Simulation summary

NbNi2Zn (Fm-3m, No. 225) by DFT-r2SCAN => formation energy from the elements -0.2 eV atom⁻¹
arsenic pentoxide (As2O5) (P2_1/c, No. 14) by DFT-HSE06 => magnetic moment per atom 0.0 μB per atom
Rb2V2WTeO12 (C2, No. 5), temperature: 300 by Boltzmann equation in PET-MAD, on a structure that the potential relaxed and DFT didn't => relative weight of the Wigner coherence term in κ_lat at room temperature (BTE with an ML interatomic potential) 31.08 %, proportion of heat-carrying phonon scattering due to 4-phonon interactions at room temperature (Peierls-Boltzmann equation, machine-learning force field) 7.0 %, mean free path above which phonons carry half of the heat at room temperature (Boltzmann transport, machine-learned potential) 2.3 nm, κL along a at room temperature (MLIP, BTE) 1.62 W/m-K, lattice thermal conductivity along the b axis at room temperature from the Boltzmann transport equation with a machine-learning potential 1.10 W/m-K, c-axis lattice thermal conductivity at room temperature from the Boltzmann transport equation with a machine-learned potential 1.88 W/m-K
Sc3GaO (Pm-3m, No. 221) by DFT-r2SCAN => D_calc 4.49 g/cc, energy relative to the most stable decomposition products -27 meV atom⁻¹, atomization energy per atom 5.19 eV atom⁻¹, total density of states (TDOS) at EF 0.58 per eV per atom
NaTl6In7S14 (R-3, No. 148), temperature: 600, bands: hse06, carriers: electrons, doping: 19 by perturbation theory (r2SCAN) => AMSET input high-frequency relative permittivity 8.4
Ba3Bi4O12 (P4/mmm, No. 123) by PBE0 => V/N 16 Å^3/atom
magnesium indium sulfide (MgIn2S4) (Fd-3m, No. 227) by DFT-r2SCAN => shear modulus G 28 GPa, Young's modulus (Y) 73 GPa
Rb2NiZn6 (P321, No. 150) by DFT-PBEsol => D_calc 4.29 g/cc, total density of states (TDOS) at EF 0.45 per eV per atom
CaPb5 (Cmmm) by DFT-r2SCAN => magnetic moment per atom 0.0 μB per atom
TlBaLaSc2Se2S4 (Cc), (130) surface by DFT-r2SCAN => surface energy 0.5 J m⁻²
CuGaGeSiP4 (I-4, No. 82), (112) surface by DFT-r2SCAN (remark: may be polar) => surface energy 1.2 J m⁻²
Be5Si2N6 (C222, No. 21), temperature: 300, mass of: Be, mass: 87.6 by Boltzmann equation in the hybrid HSE06, with Be's mass set to 87.6 => direction-averaged lattice thermal conductivity κ_lat at room temperature from the HSE06 phonon BTE with one element's atomic mass altered 48.45 W/m-K, largest eigenvalue of the κl tensor at room temperature (Peierls–Boltzmann equation, HSE06, mass of one species rescaled) 50.24 W/m-K, phonon thermal conductivity κph in the lowest-κ direction at room temperature, from the Boltzmann equation with the HSE06 hybrid functional and a modified mass for one element 45.71 W/m-K, ratio of maximum to minimum directional lattice thermal conductivity at room temperature from the Boltzmann transport equation with HSE06 and a modified atomic mass for one element 1.10, mean lattice thermal conductivity κl at room temperature from HSE06 Boltzmann transport, with all elements monoisotopic and one assigned a different mass 48.48 W/m-K, mean relative phonon linewidth at room temperature (BTE, HSE06, one element's mass changed) 0.67 %
AgMn4O8 (P2/m, No. 10) by DFT-r2SCAN => maximum local magnetic moment 3.12 μB, volume magnetization μ0M 0.09 T, energy change from FM to the most stable non-FM ordering -32 meV per magnetic atom
silver thioarsenate (Ag3AsS4) (Pmn2_1, No. 31) by DFT-r2SCAN => D_calc 4.84 g/cc, energy relative to the most stable decomposition products -2 meV atom⁻¹, atomization energy per atom 3.06 eV atom⁻¹
Rb2Hg3Se2S2 (Pbcn), temperature: 300 by DFT-r2SCAN => lattice contribution to the c-axis thermal conductivity at room temperature from Boltzmann transport theory at the r2SCAN level 0.34 W/m-K
KAuH3 (I4/mmm), (301) surface by r2SCAN+rVV10 => surface energy 0.4 J m⁻²